Simulation summary

## SiO2(101) (α-cristobalite, 4.9 single silanols/nm²), band of the Hf-N stretch of N bonded to two C and Hf (mixed with the rock of CH3 bonded to N; symmetric N-C stretch of CH3 bonded to N; the higher in wavenumber of 2 such; 2 modes per cell) at the reacting site after the step Al-O-H* + Hf(NMe2)4 → Al-O-Hf(NMe2)3* + HNMe2 (earlier: AlMe3 monomer binds at O-H and loses Me as CH4, then H2O replaces the grafted group's Me with OH, releasing CH4 (twice)), 1.6 nm² supercell
r2SCAN+rVV10 results
remark: the product may have lower forms
mean bond length ⟨r⟩ of the stretching bonds: 2.026 Å
interatomic force constant along the bond axis, from the Cartesian Hessian: 19.3 eV/Å²
participation of the named motion in the band: 46 %

## unpassivated Si(100) reconstructed into asymmetric dimers with p(2×2) periodicity, band of the Hf-Cl stretch of Cl bonded to Hf (mixed with the motion of the slab's own bonds; the lower in wavenumber of 2 such; 2 modes per cell) at the reacting site after the step HfCl4 → HfCl3* + Cl*, 1.2 nm² supercell
r2SCAN+rVV10 results
remark: the product may have lower forms
mean bond length ⟨r⟩ of the stretching bonds: 2.358 Å
interatomic force constant along the bond axis, from the Cartesian Hessian: 11.2 eV/Å²